Computed values

Formula & Symmetry & Case & Functional & Remark & Result \\
\hline
W(110) (clean surface) & - & reaction imidazole → N2C3H3* + H* (by N-H scission), simulation cell cross-section 1.13 nm² & RPBE//r2SCAN+rVV10 & r2SCAN+rVV10 missed its lab check on barriers & activation barrier relative to the adsorbed state 1.01 eV; TS energy relative to separated reactants -0.03 eV \\
TiN(100) (clean surface) & - & reaction TiCl4 → TiCl3* + Cl* at a full inhibitor layer of acetic acid (bound by AcOH → C2H3O2* + ½ H2; 5.6 per nm²), less one molecule per cell,, A = 1.78 nm², P = 10 Pa & transition-state theory on rev-vdW-DF2//r2SCAN+rVV10 & not checked against measurements; from a constrained structure, not a true saddle; the product can fall back, so it assumes a further step that takes 1 s; with estimated vibrations & log10(net TOF / s⁻¹) at 150 °C, without competing reactions -4.6; log10(net TOF / s⁻¹) at 250 °C, without competing reactions -5.0; log10(net TOF / s⁻¹) at 350 °C, without competing reactions -6.3 \\
bare TiN(100) versus amorphous Si3N4 with 4.3 NH2 and 4.3 NH per nm² & - & initial uptake of bis(ethylcyclopentadienyl)ruthenium after the inhibitor pyrrole (100 Pa; a full layer wherever it stays), precursor at 10 Pa & transition-state theory on rev-vdW-DF2//r2SCAN+rVV10 (no better than guessing on published processes) & this method missed its lab check on sticking probabilities; first steps on ideal surfaces, not a film's selectivity; one patch of a glass that a learned potential made; the limits are for a further step that takes 1 s or no time; the slab has a lower form; this approach missed its lab check on selectivity; uptake on Si3N4 is rough; uptake on TiN(100) is rough & lower bound on log10 of the TiN(100):Si3N4 uptake-rate ratio at 150 °C -13.9; lower bound on log10 of the TiN(100):Si3N4 uptake-rate ratio at 250 °C -13.7; lower bound on log10 of the TiN(100):Si3N4 uptake-rate ratio at 350 °C -13.5; upper limit of log10 of the uptake rate on TiN(100) over that on Si3N4 at 150 °C -6.7; upper limit of log10 of the uptake rate on TiN(100) over that on Si3N4 at 250 °C -5.3; upper limit of log10 of the uptake rate on TiN(100) over that on Si3N4 at 350 °C -4.4 \\
Ge-S bond breaking by H2O in the water-solvated GeH2(OH)-SGeH3 cluster model of GeS2 & - & associative route in pure H₂O, 3 explicit waters in addition to the reactants & r2SCAN-D4/SMD//B3LYP-D4 & this method missed its lab check; the change with temperature is unreliable; rough, as its top isn't a saddle & log10 of the Eyring rate constant per bond (s⁻¹) in pure water at 80 °C -1.3; log10 of the Eyring rate constant per bond (s⁻¹) in pure water at 160 °C -0.3 \\
a-HfO2 slab with 6.7 surface OH per nm² & - & reaction MoO2Cl2 → MoO2Cl* + Cl*, simulation cell cross-section 1.19 nm² & rev-vdW-DF2//r2SCAN+rVV10 & r2SCAN+rVV10 missed its lab check on barriers; a higher saddle may lie on the way; one patch of a glass that a learned potential made; other bonds change too; the saddle may be that of another motion & activation barrier relative to the adsorbed state 0.16 eV; TS energy relative to separated reactants -1.35 eV \\
bixbyite In2O3 & Ia-3 & Re on In's site, in its lowest form at each charge & HSE06 & the supercell may bias an open shell's anisotropy; not checked against measurements & shift of the defect formation energy on -1.5% hydrostatic volume change, q = +2, Fermi level pinned at the valence band maximum -48 meV; shift of the defect formation energy on +1.5% hydrostatic volume change, q = +2, Fermi level pinned at the valence band maximum 45 meV; E_f(ε) − E_f(0) for charge state q = +2 with EF at the VBM, biaxial strain ε = -2% in the (001) plane, most favorable orientation -11 meV; E_f(ε) − E_f(0) for charge state q = +2 with EF at the VBM, biaxial strain ε = +2% in the (001) plane, most favorable orientation 99 meV; formation energy at -1% strain under [110] uniaxial stress relative to the unstrained crystal, charge state +2, energetically most favourable orientation, Fermi level at the valence band maximum -3 meV; formation energy at +1% strain under [110] uniaxial stress relative to the unstrained crystal, charge state +2, energetically most favourable orientation, Fermi level at the valence band maximum 11 meV \\
SiF3CH3 adsorbate on a Mo/Si-terminated (110) slab of tetragonal MoSi2 & - & - & rev-vdW-DF2 & - & change in zero-point energy upon adsorption 0.01 eV; net adsorbate charge (Bader partitioning of the electron density) -0.06 e; ΔΦ (after minus before adsorption) at one adsorbate per 1.25 nm² -0.28 eV; highest-frequency harmonic mode of the adsorbate 3034 1/cm \\
SrRh2P2 & I4/mmm & r2SCAN structure & LAK + Boltzmann transport with a constant mean free path & not checked against measurements & orbital magnetoresistance with the field perpendicular to the current (three-axis average, field × mean free path = 100 T nm) 0.88 %; orbital magnetoresistance with the field perpendicular to the current (three-axis average, field × mean free path = 1000 T nm) 33 %; orbital Δρ∥/ρ0 averaged over three axes at Bℓ = 100 T·nm 0.27 %; orbital Δρ∥/ρ0 averaged over three axes at Bℓ = 1000 T·nm 8.2 % \\
pristine NiAl (110) facet & - & reacted SnCl4 (split into Cl3Sn (on Al and Ni) and Cl (on Al and Ni)), 1.08 nm⁻² coverage & r2SCAN on r2SCAN+rVV10 geometries & other products may be lower & Φ (with adsorbate) 4.98 eV \\
F_O in amorphous In-Zn oxide (In:Zn = 1:5) & - & substituting for O that had Zn neighbors at 1.96, 1.98 and 2.00 Å and one In at 2.23 Å, Fermi energy at the conduction band edge, with respect to ½F2 and ½O2 & r2SCAN & a learned potential made the glass; not checked against measurements; one site in one model & energy of formation for charge state +1 -1.16 eV \\
capacitor at V = 0 (film: wurtzite AlN (0001), both electrodes: HfN (111) with Hf termination) & - & 8 cation layers thick, rock-salt HfN strained to match the film, abrupt interfaces, single domain & RPBE on r2SCAN+rVV10 geometries & the same calculation in r2SCAN+rVV10 missed its lab check; includes any change in the interface's bonding & electron barrier with polarization pointing away from the electrode minus that with it pointing toward the electrode -1.56 eV \\
substitutional Al atom in the top layer of Rh(100) & - & - & RPBE on rescaled rev-vdW-DF2 geometries & the same calculation in rev-vdW-DF2 missed its lab check on pure metals & formation energy of substitutional Al on the Rh site (referenced to the elemental solids) -1.85 eV; energy change on moving the impurity to this site from an equivalent site 3.7 Å below the surface -0.17 eV \\
interstitially incorporated Ag in amorphous WSi2 & - & optimized from starting points in the largest free-volume pockets, avg. over sites & PBEsol on r2SCAN geometries & not checked against measurements; a learned potential made the glass & incorporation energy with respect to bulk Ag 0.52 eV \\
an extra Ag atom in amorphous Ta4N5 & - & relaxed from the largest voids, mean over sites & r2SCAN & this method missed its lab check; a learned potential made the glass; the glass settled further at some sites; some hops end in hardly any well; single hops understate the barrier to diffusion & single-hop diffusion barrier, easiest hop 2.26 eV; saddle-point energy of the lowest-barrier hop relative to bulk Ag 3.56 eV \\
a-In–Ga–Zn–O with cation ratio In:Ga:Zn = 2:3:1 & - & O atom (bonded to 2 In, 1 Ga and 1 Zn at 1.87 to 2.31 Å), quenched, defect-free, sample ID 1 & r2SCAN & such values missed their lab check; a learned potential made the glass & ¹⁷O quadrupolar coupling constant C_Q 3.25 MHz; asymmetry ηQ of the quadrupole coupling tensor 0.24 \\
SiCl2 on Si-terminated CoSi2(111) with 16.1 preadsorbed Si atoms per nm² & - & cell cross-section 1.12 nm^2 & rev-vdW-DF2 & - & net adsorbate charge (Bader partitioning of the electron density) -0.06 e; adsorption-induced work function shift Δφ -0.03 eV; highest-frequency harmonic mode of the adsorbate 511 1/cm \\
α-cristobalite SiO2(101) surface with 4.9 single silanols/nm² & - & etch step (*O)SnF3 + HCl(g) → *OH + SnClF3(g) (HCl breaking the last Sn-O back bond; once the site has reacted with 2 HF; Sn in place of the reacting Si atom; the site also has a dative bond to *OH), supercell cross-section 1.63 nm² & HSE06-D3(BJ)//r2SCAN+rVV10 & - & calculated electronic band gap of the thin slab prior to the step, with surface states included 6.85 eV; position of the slab's highest filled level prior to reaction, with the vacuum level set to zero -9.62 eV; LUMO level of the slab before the etch step (E_vac = 0) -2.77 eV; calculated gap between the highest occupied and lowest unoccupied levels of the thin slab, surface states included, after the step and loss of any gaseous product 7.63 eV; E_HOMO − E_vac of the slab (after the step, any gaseous product desorbed) -9.07 eV; bottom of the slab's unoccupied states relative to vacuum at the end of the step, with any evolved gas removed -1.44 eV \\
a-In–Ga–Zn–O with cation ratio In:Ga:Zn = 1:3:2 & - & Ga atom (bonded to 4 O; 3.37 Å from the defect) at an O vacancy holding one H (charge -1; as H on metal; the missing O was bonded to 1 In, 1 Ga and 2 Zn; nearest metals Ga at 1.5 Å, Zn at 1.9 Å, Zn at 2.6 Å, In at 2.7 Å and Ga at 3.6 Å) & r2SCAN & such values missed their lab check; a learned potential made the glass; it may ionize in a larger cell; metals trap two of the electrons, and in HSE06 such forms are almost never as stable as charge +1 & ⁷¹Ga quadrupole coupling C_Q (eQV_zz/h) 19.3 MHz; asymmetry ηQ of the quadrupole coupling tensor 0.54 \\
sublimation 1/2 Zn2(C10H24N3O)2(Et)2(s) → ZnC12H29N3O(g) (C10H24N3O has SMILES CN(C)CC([O-])(CN(C)C)CN(C)C) & - & 1 formula unit per primitive cell of the P-1 molecular crystal & PBE0-D4//rev-vdW-DF2 & the same calculation in rev-vdW-DF2 missed its lab check on differences between like compounds & ΔE_sub (static, no vibrations) 120.8 kJ mol⁻¹; ΔH_subl at T = 298 K 116.6 kJ mol⁻¹ \\
gas-phase reaction SeH2 + NH3 → SeH(NH2) + H2 & - & - & transition-state theory on ωB97M-V//PBE0-D3(BJ) & not checked against measurements; the barrier from the reactants' complex may be much higher & log10 of the rate per molecule in s⁻¹ at a co-reactant partial pressure of 100 Pa and 200 °C -31.1; log10 of the rate per molecule in s⁻¹ at a co-reactant partial pressure of 100 Pa and 300 °C -25.2; log10 of the rate per molecule in s⁻¹ at a co-reactant partial pressure of 100 Pa and 400 °C -21.0 \\
an isolated pair of neutral C and Co atoms & - & lowest electronic state found, head-on collision, by centre-of-mass energy & scalar-relativistic CCSD(T) & not checked against measurements & closest-approach distance at 1000 eV 0.338 Å; closest-approach distance at 3000 eV 0.2097 Å \\
defect complex of an oxygen vacancy and an added hydrogen atom near the a-Al2O3/a-InGa3Zn2O8 heterointerface & - & a-InGa3Zn2O8 side of interface 1, d = 1.1 Å & HSE06 & one site in one model; a lower structure may be missing; the passivant doesn't stay bonded at the defect; includes a wider rearrangement of the stack; an unsure charge correction; not checked against measurements & binding energy of H relative to interstitial H at 5.5 Å into the amorphous InGa3Zn2O8, positive for bound, EF at the a-InGa3Zn2O8 VBM 0.24 eV; binding energy (positive if bound) relative to interstitial H 5.5 Å into the amorphous InGa3Zn2O8, Fermi level at mid-gap of amorphous InGa3Zn2O8 0.24 eV; H binding energy relative to interstitial H 5.5 Å into a-InGa3Zn2O8, positive if bound, EF at the CBM of a-InGa3Zn2O8 0.24 eV \\
Ge-doped polar orthorhombic Hf0.5Zr0.5O2 (Pca2₁) with Ge on 6.25% of cation sites & - & stress-free, one SQS (Hf15Zr15Ge2O64), homogeneous switching, polar layers become spacers and spacers become polar & r2SCAN & not checked against measurements & end-point energy difference of the switching path (final minus initial) at fixed dopant arrangement 0.0 meV per formula unit; spontaneous polarization Ps (half the switched charge along c) 41.4 μC/cm² \\
one F atom replacing one O atom in a-InGaZnO4 & - & where the host O had one 1.91 Å bond to Ga and three bonds to In of 2.14, 2.26 and 2.33 Å & HISS & a learned potential made the glass; not checked against measurements; one site in one model & E_CBM - E(1+/1−) -0.92 eV \\
H interstitial in a TiN(111)/monoclinic HfO2(001)/TiN(111) stack & - & interface #1, 0.9 Å from the electrode's outermost atomic layer, 6.3×10¹³/cm² & PBEsol & one site in one model; not checked against measurements & formation energy with EF at the electrode Fermi level, relative to H2 molecules -0.74 eV \\
ZB GaAs & - & vacancy–As defect pair (VGa–AsGa), ground-state configuration in each charge state & DD-r2SCAN & - & lowest eigenvalue of the elastic dipole tensor in charge state -1, with the Fermi level at the VBM (positive for lattice expansion) -7.2 eV; middle eigenvalue of the elastic dipole tensor, charge state -1, EF at the valence band maximum (positive for lattice expansion) -6.2 eV; largest elastic dipole eigenvalue at charge -1, Fermi energy at the valence-band maximum (positive if the lattice expands) -5.2 eV \\
ScBr3 + N2H4 → Sc(NH2NH)Br2 + HBr (gas-phase protonolysis) & - & - & ωB97M-V//ωB97X-D3(BJ) & this method missed its lab check on transition metals' reaction enthalpies & enthalpy of reaction at 298 K 15.0 kJ mol⁻¹; ΔrG(100 °C, 1 bar) 17.2 kJ mol⁻¹; ΔrG(200 °C, 1 bar) 17.6 kJ mol⁻¹; ΔrG(300 °C, 1 bar) 17.7 kJ mol⁻¹; ΔrG(400 °C, 1 bar) 17.6 kJ mol⁻¹ \\
2×1-reconstructed Si0.5Ge0.5(100) surface, one H per dimer atom & - & etch step (*Si)2(*SiH)GeH + HCl(g) → (*Si)(*SiH)GeHCl + *SiH (HCl breaking the Ge-Si back bond), bonded neighbors of one Ge in the initial state: H (1.54 Å), Si (2.40 Å), Si (2.41 Å), Si (2.44 Å), lateral cell area 1.22 nm² & r2SCAN+rVV10 & one random arrangement of the alloy & ΔZPE of adsorption before reaction 0.03 eV \\
reaction BC* → B* + C* on Al/Ir-terminated IrAl(110) & - & - & RPBE//rev-vdW-DF2 & - & activation energy (Ea) relative to the adsorbed reactant state 1.42 eV \\
electron-impact ion-pair formation from gas-phase MnOF2 giving MnOF⁺ and F⁻ & - & - & B2GP-PLYP-D3(BJ)//ωB97X-D3(BJ) & not checked against measurements; spin-contaminated & thermodynamic threshold energy at 0 K 10.75 eV \\
LaNiSn2 & No. 63 & r²SCAN meta-GGA geometry, axes labelled b, c, a from longest to shortest & PBEsol + Boltzmann transport with a constant relaxation time & the same calculation in r2SCAN missed its lab check on Hall coefficients for a constant mean free path & low-field ordinary Hall constant at 295 K for a field applied along the a direction (positive if hole-like) 8.20 ×10⁻¹⁰ m³/C; weak-field ordinary Hall coefficient at 295 K with the magnetic field along the b axis 0.441 ×10⁻¹⁰ m³/C; ordinary part of the weak-field Hall coefficient at 295 K for H//c (RH < 0 if electron-like) 2.25 ×10⁻¹⁰ m³/C; orientation-averaged normal Hall coefficient at 295 K (low field, negative for n-type conduction) 3.63 ×10⁻¹⁰ m³/C \\
ligand-exchange intermediate for MoOCl3(g) + AlH(CH3)2(g) → MoH(O)Cl2(g) + Al(CH3)2Cl(g) & - & doublet, with both the old and the new bonds & ωB97X-D3(BJ) & - & entropy difference ΔS vs. free reactants (298 K, 1 bar) -186.4 J/(mol K); Mo···Al separation in the additional bonding contact between the reactants 2.97 Å; Mayer bond order of the additional Mo–Al bond between the two reactants 0.23; net Hirshfeld charge on the first reactant moiety -0.05 e; net spin population on the first reactant fragment 0.98 \\